| crystal | system | functional | remark | result |
|---|---|---|---|---|
| H-terminated Si(001)-(2×1) under +1.5% in-plane strain | reaction C (second layer) + Si (top layer) → C (top layer) + Si (second layer) (direct exchange between the top two layers; the two bonded atoms swap places directly, with no adatom or vacancy to help), 2.44 nm² cell | transition-state theory on HSE06-D3(BJ)//r2SCAN+rVV10 | not checked against measurements | base-10 logarithm of the barrier-crossing rate constant in s⁻¹ at 400 °C -8.9; base-10 logarithm of the barrier-crossing rate constant in s⁻¹ at 600 °C -3.7; base-10 logarithm of the barrier-crossing rate constant in s⁻¹ at 800 °C -0.5; base-10 logarithm of the barrier-crossing rate constant in s⁻¹ at 1000 °C 1.7 |
| Ru(0001), with a quarter layer of O in hcp hollows (2×2) | reaction Ru(EtCp)2 → Ru(EtCp)* + EtCp* (dissociative adsorption), 1.01 nm² cell | transition-state theory on rev-vdW-DF2//r2SCAN+rVV10 | r2SCAN+rVV10 missed its lab check on barriers | log10 of the surface reaction rate constant in s⁻¹, starting from the adsorbed state, at 100 °C -1.0; log10 of the surface reaction rate constant in s⁻¹, starting from the adsorbed state, at 200 °C 2.0; log10 of the surface reaction rate constant in s⁻¹, starting from the adsorbed state, at 300 °C 3.9; log10 of the surface reaction rate constant in s⁻¹, starting from the adsorbed state, at 400 °C 5.2 |
| Ge(111) with a monolayer of H (one on each outermost Ge atom) | etch step (*Ge)3GeH + H2O(g) + H2O(g) → (*Ge)3Ge(OH) + H2(g) + H2O(g) (H2O replacing H, with a second H2O as the proton's relay), 1.25 nm² cell | transition-state theory on HSE06-D3(BJ)//r2SCAN+rVV10 with a CCSD(T) cluster correction | r2SCAN+rVV10 missed its lab check on barriers | log10 k (k in s⁻¹, reaction from the adsorbed state, 25 °C) -22.3; log10 k (k in s⁻¹, reaction from the adsorbed state, 250 °C) -8.5; log10 k (k in s⁻¹, reaction from the adsorbed state, 600 °C) -1.3 |
| otherwise H-covered Si(001)-2×1 under +3.0% in-plane strain | reaction Cl* + H* → HCl(g) (recombinative desorption) with one atom from each of two neighbouring top atoms that aren't dimerised (SiH-Cl and SiH-H), 2.51 nm² cell | transition-state theory on HSE06-D3(BJ)//r2SCAN+rVV10 | r2SCAN+rVV10 missed its lab check on barriers; a lower path may exist | base-10 logarithm of the barrier-crossing rate constant in s⁻¹ at 400 °C -3.3; base-10 logarithm of the barrier-crossing rate constant in s⁻¹ at 600 °C 0.4; base-10 logarithm of the barrier-crossing rate constant in s⁻¹ at 800 °C 2.8; base-10 logarithm of the barrier-crossing rate constant in s⁻¹ at 1000 °C 4.4 |
| 2×1-reconstructed Si0.5Ge0.5(100) surface, one H per dimer atom | etch step (*Si)SiF3 + HF(g) + H2O(g) → *SiH + H2O(g) + SiF4(g) (HF breaking the last Si-Si back bond, with H2O as the proton's relay; once the site has reacted with 2 HF), at a site where one Si atom starts bonded to F at 1.58, F at 1.59, F at 1.59, Si at 2.33 Å, 1.22 nm² cell | transition-state theory on rev-vdW-DF2//r2SCAN+rVV10 | r2SCAN+rVV10 missed its lab check on barriers; one random arrangement of the alloy | log10 of the surface reaction rate constant in s⁻¹ at 25 °C, from the adsorbed state -10.0; log10 of the surface reaction rate constant in s⁻¹ at 250 °C, from the adsorbed state -1.5; log10 of the surface reaction rate constant in s⁻¹ at 600 °C, from the adsorbed state 3.0 |
| W(110) with 0.9×10¹⁴ Cl/cm² on its terrace | etch step *WCl + *Cl → WCl2(g) (the W is an adatom, and takes Cl from the terrace), 1.13 nm² cell | transition-state theory on RPBE//r2SCAN+rVV10 | not checked against measurements; a higher saddle may lie on the way; the products lie above the transition state | log10 of the first-order rate constant k (s⁻¹) for crossing the barrier at 25 °C -3.0; log10 of the first-order rate constant k (s⁻¹) for crossing the barrier at 250 °C 3.6; log10 of the first-order rate constant k (s⁻¹) for crossing the barrier at 600 °C 7.2 |
| hydroxylated (101) surface of α-cristobalite SiO2, 4.9 OH nm⁻², all single silanols | reaction O-H* + SiMe3Cl + H2O → O-SiMe3* + HCl + H2O (first ligand exchange), 1.63 nm² cell | transition-state theory on HSE06-D3(BJ)//r2SCAN+rVV10 | r2SCAN+rVV10 missed its lab check on barriers | log10 of the surface reaction rate constant in s⁻¹, starting from the adsorbed state, at 100 °C -5.8; log10 of the surface reaction rate constant in s⁻¹, starting from the adsorbed state, at 200 °C -2.3; log10 of the surface reaction rate constant in s⁻¹, starting from the adsorbed state, at 300 °C 0.0; log10 of the surface reaction rate constant in s⁻¹, starting from the adsorbed state, at 400 °C 1.6 |
| hydroxylated bixbyite In2O3(111), with 3.4 bridging OH per nm² | reaction OH* + aniline → NHPh* + H2O (surface group's replacement), 1.78 nm² cell | transition-state theory on r2SCAN+rVV10 | not checked against measurements; a higher saddle may lie on the way; the product isn't quite the equation's; the products lie above the transition state | log10 of the surface reaction rate constant in s⁻¹, starting from the adsorbed state, at 100 °C 3.4; log10 of the surface reaction rate constant in s⁻¹, starting from the adsorbed state, at 200 °C 5.4; log10 of the surface reaction rate constant in s⁻¹, starting from the adsorbed state, at 300 °C 6.7; log10 of the surface reaction rate constant in s⁻¹, starting from the adsorbed state, at 400 °C 7.7 |
| Cu(100) with 1.0 Cl per nm² on its terrace | etch step *CuCl + *Cl → CuCl2(g) (the Cu is an adatom, and takes Cl from the terrace), 1.01 nm² cell | transition-state theory on RPBE//r2SCAN+rVV10 | not checked against measurements; a higher saddle may lie on the way; the products lie above the transition state | log10 of the first-order rate constant k (s⁻¹) for crossing the barrier at 25 °C 10.2; log10 of the first-order rate constant k (s⁻¹) for crossing the barrier at 250 °C 11.3; log10 of the first-order rate constant k (s⁻¹) for crossing the barrier at 600 °C 11.9 |
| (0001) face of beta-Si3N4 carrying 6.0 NH2 and 6.0 NH groups per square nanometer | etch step (*N)2(*NH)Zr(NH2) + HCl(g) → (*N)2(*NH)ZrCl + NH3(g) (HCl replacing NH2; Zr in place of the reacting Si atom; the site also has a dative bond to *NH), 1.50 nm² cell | transition-state theory on HSE06-D3(BJ)//r2SCAN+rVV10 with a ωB97M-V cluster correction | r2SCAN+rVV10 missed its lab check on barriers; a barrierless path may exist; a higher saddle may lie on the way; the products lie above the transition state; the saddle covers only a later part of the step; the saddle may be that of another motion | log10 of the first-order rate constant (s⁻¹) for crossing the barrier from the path's starting structure at 25 °C 6.3; log10 of the first-order rate constant (s⁻¹) for crossing the barrier from the path's starting structure at 250 °C 9.1; log10 of the first-order rate constant (s⁻¹) for crossing the barrier from the path's starting structure at 600 °C 10.6 |
| amorphous InGaZnO4 with 6.9 OH/nm² | reaction O-ZnEt* + H2O → O-Zn(OH)* + C2H6 (co-reactant's ligand exchange; following O-H* + ZnEt2 → O-ZnEt* + C2H6; the grafted Zn is bonded to two O of the surface), 1.16 nm² cell | transition-state theory on ωB97M-V//r2SCAN+rVV10 | r2SCAN+rVV10 missed its lab check on barriers; one patch of a glass that a learned potential made; the barrier may be largely the molecule's release from another site | log10 of the surface reaction rate constant in s⁻¹, starting from the adsorbed state, at 400 °C 2.1 |
| bare GaN(11-20) | reaction Al (adatom) + Ga (top layer) → Al (top layer) + Ga (adatom) (an adatom's exchange into the top layer), 1.14 nm² cell | transition-state theory on r2SCAN+rVV10 | not checked against measurements; its electronic state is in doubt | base-10 logarithm of the barrier-crossing rate constant in s⁻¹ at 700 °C 6.1; base-10 logarithm of the barrier-crossing rate constant in s⁻¹ at 900 °C 7.3; base-10 logarithm of the barrier-crossing rate constant in s⁻¹ at 1100 °C 8.1 |
| Re(0001) with 1.0×10¹⁴ F/cm² on its terrace | etch step *ReF + *F → ReF2(g) (the Re is an adatom, and takes F from the terrace), 1.05 nm² cell | transition-state theory on rev-vdW-DF2//r2SCAN+rVV10 | not checked against measurements; a higher saddle may lie on the way; the products lie above the transition state | log10 of the first-order rate constant k (s⁻¹) for crossing the barrier at 25 °C 3.2; log10 of the first-order rate constant k (s⁻¹) for crossing the barrier at 250 °C 7.4; log10 of the first-order rate constant k (s⁻¹) for crossing the barrier at 600 °C 9.6 |
| biaxially strained (−1.5%) clean Si(001)-(2×1) | reaction In (adatom) + Si (top layer) → In (top layer) + Si (adatom) (an adatom's exchange into the top layer), 2.29 nm² cell | transition-state theory on HSE06-D3(BJ)//r2SCAN+rVV10 | not checked against measurements | base-10 logarithm of the barrier-crossing rate constant in s⁻¹ at 400 °C -2.3; base-10 logarithm of the barrier-crossing rate constant in s⁻¹ at 600 °C 1.1; base-10 logarithm of the barrier-crossing rate constant in s⁻¹ at 800 °C 3.2; base-10 logarithm of the barrier-crossing rate constant in s⁻¹ at 1000 °C 4.7 |
| fluorinated beta-Ga2O3(010), 11.6 F/nm² | ligand transfer F* + Hhfac → hfac* + HF, which hands hfac to a top Ga atom (originally bonded to 3 F and 2 O), 1.37 nm² cell | transition-state theory on rev-vdW-DF2//r2SCAN+rVV10 | r2SCAN+rVV10 missed its lab check on barriers; a lower path may exist; the products lie above the transition state; the surface is metastable, as it has a lower form | log10 of the surface reaction rate constant in s⁻¹ at 150 °C, from the adsorbed state 4.5; log10 of the surface reaction rate constant in s⁻¹ at 250 °C, from the adsorbed state 6.0; log10 of the surface reaction rate constant in s⁻¹ at 350 °C, from the adsorbed state 7.0 |
| hydroxylated HfO2 (monoclinic) (-111), 2.3 terminal + 2.3 bridging OH/nm^2 | reaction O-H* + ZnEt2 → O-ZnEt* + C2H6 (first ligand exchange), 1.31 nm² cell | transition-state theory on ωB97M-V//r2SCAN+rVV10 | r2SCAN+rVV10 missed its lab check on barriers; a higher saddle may lie on the way | log10 of the surface reaction rate constant in s⁻¹, starting from the adsorbed state, at 100 °C -1.4; log10 of the surface reaction rate constant in s⁻¹, starting from the adsorbed state, at 200 °C 1.6; log10 of the surface reaction rate constant in s⁻¹, starting from the adsorbed state, at 300 °C 3.7; log10 of the surface reaction rate constant in s⁻¹, starting from the adsorbed state, at 400 °C 5.1 |